DFT results

## hexagonal trisodium antimonide in P6$_{3}$/mmc, geometry optimized at the r²SCAN+rVV10 level
QSGW results
theoretical minimum direct band gap: 1.86 eV
expt.: band gap = 1.1 eV (α)

## BiCu$_{3}$O$_{2}$(SeO$_{3}$)$_{2}$Cl francisite
PBE+D3 results
remark: in its own antiferromagnetic order
net magnetic moment μ: 0.00 Bohr magnetons per atom